DFT results

gaseous Hf(NMe2)2(O2CH), name: bis(dimethylamido)(formato)hafnium / ωB97M-V//ωB97X-D3(BJ) (remark: not checked against measurements) / EA_ad: 0.38 eV
gaseous Ru(iPr-amd)(CO)2, name: dicarbonyl(N,N'-diisopropylacetamidinato)ruthenium / ωB97M-V//ωB97X-D3(BJ) (remark: not checked against measurements) / EA_ad: 1.60 eV
gaseous PtHMe(cod), name: (1,5-cyclooctadiene)hydrido(methyl)platinum / PBE0-D3(BJ)//ωB97X-D3(BJ) (remark: not checked against measurements; the ion is at best metastable; a dipole-bound anion wouldn't show in this basis) / EA_ad: -0.06 eV
gaseous TiCl4(AsH3), name: (arsine)tetrachlorotitanium / B2GP-PLYP-D3(BJ)//ωB97X-D3(BJ) (remark: not checked against measurements) / EA_ad (anion is a loosely bound fragment complex): 2.62 eV / vertical detachment energy of the anion (weakly bound fragments): 3.10 eV
gaseous Y(OAc)2, name: bis(acetato)yttrium / ωB97M-V//ωB97X-D3(BJ) (remark: not checked against measurements) / EA_ad: 0.42 eV
gaseous FeH, name: iron monohydride / ωB97M-V//ωB97X-D3(BJ) / EA_ad: 0.69 eV
gaseous Co(CO)2(NO)(NH3), name: amminedicarbonyl(nitrosyl)cobalt / ωB97M-V//ωB97X-D3(BJ) (remark: not checked against measurements; spin-contaminated) / EA_ad (anion is a loosely bound fragment complex): 0.85 eV
gaseous NbPhF3, name: trifluoro(phenyl)niobium / ωB97M-V//ωB97X-D3(BJ) (remark: not checked against measurements; a ground state's spin is unsure) / EA_ad: 1.37 eV